r2SCAN predicts that Mg3In2Sn [P4/mmm] has an In 5s PDOS at EF (states/eV/In atom) of 0.090, an In 5p PDOS at EF (states/eV/In atom) of 0.40, a Sn 5s PDOS at EF (states/eV/Sn atom) of 0.080 and a Sn 5p PDOS at EF (states/eV/Sn atom) of 0.47.

r2SCAN predicts that orthorhombic La2Ir5Si4 [Fmmm] has an unscreened intraband plasma energy of 4.13 eV, a smallest eigenvalue of the unscreened plasma frequency tensor of 2.54 eV, an energy of the lowest plasmon mode of 16.55 eV, a total solar absorptance of an opaque surface of 47 %, a light transmittance τv of a 10 nm layer of 33 % and a spectral width of the indefinite-permittivity range of 0.44 eV.

r2SCAN gives orthorhombic CuNiSbS3 [P212121] a r2SCAN gap without SOC of 0.50 eV.

r2SCAN gives MnAuZn6 [P4/mmm] a magnetic moment of 0.44 μ_B/atom.

r2SCAN+U+rVV10 shifted to the HSE06 gap predicts that monoclinic MnGe2F6 [C2/c] has a long-wavelength limit of the optical refractive index n∞ of 1.64, an optical permittivity ε_opt of 2.69, a refractive index n (λ = 589 nm) of 1.67, an optical birefringence (λ → ∞) of 0.094, a birefringence at 589 nm of 0.113 and an Abbe no. of 29.

r2SCAN gives monoclinic Ba2RhF8 [C2/m] a mass density of 4.46 g/cm³.

r2SCAN predicts that monoclinic Sc3MgIn2 [C2/m] has a mean Bader atomic volume of scandium of 14.5 Å^3, a mean Bader atomic volume of magnesium of 12.2 Å^3 and a mean Bader atomic volume of indium of 39.2 Å^3.

r2SCAN gives trigonal BaCaOsO6 [P312] an abs(CQ) for Ca of 1.86 MHz, a highest zero-field quadrupole resonance frequency of the Ca nuclei of 0.399 MHz, an oxygen electric field gradient (Vzz) of 2.81 ×10²¹ V/m², an asymmetry parameter of the electric field gradient at O of 0.96, an abs(CQ) for O of 1.74 MHz and a highest zero-field quadrupole resonance frequency of the O nuclei of 0.464 MHz.

r2SCAN gives tetragonal Ca3CdON2 [P4/mmm] an energy separation between the two highest valence bands of 0.00 eV.

r2SCAN gives tetragonal CaMg2Ga [P4/nmm] an average volume per atom of 24.7 A^3/atom.

r2SCAN shifted to the HSE06 gap predicts that tetragonal Ti2GeO6 [P42/mnm] has a long-wavelength limit of the optical refractive index n∞ of 2.29, an optical permittivity ε_opt of 5.23, a refractive index n (λ = 589 nm) of 2.37, an optical birefringence (λ → ∞) of 0.160, a birefringence at 589 nm of 0.171 and an Abbe no. of 20.

r2SCAN+U predicts that orthorhombic CuCdPtO4 [Imma] has a copper electric field gradient (Vzz) of -14.5 ×10²¹ V/m², an asymmetry parameter of the electric field gradient at Cu of 0.17, an abs(CQ) for Cu of 77.2 MHz, a highest zero-field quadrupole resonance frequency of the Cu nuclei of 38.8 MHz, a cadmium electric field gradient (Vzz) of 2.97 ×10²¹ V/m² and an asymmetry parameter of the electric field gradient at Cd of 1.

r2SCAN predicts that rhombohedral MgIn2HfO6 [R3] has an average volume per atom of 12.1 A^3/atom.

r2SCAN+U predicts that orthorhombic SrFeO3 [C2221] has an electron band mass of 0.84 m0.

r2SCAN+rVV10 gives monoclinic C4H6HgN8S2 [P21/c] a hole effective mass along c of 0.88 m0 and a hole effective mass along b of 8.2 m0.

r2SCAN shifted to the HSE06 gap predicts that AcScGa2O6 [R-3] has an index of refraction at 589 nm for light polarized perpendicular to the c-axis of 1.89 and a n (E ∥ c, λ = 589 nm) of 1.90.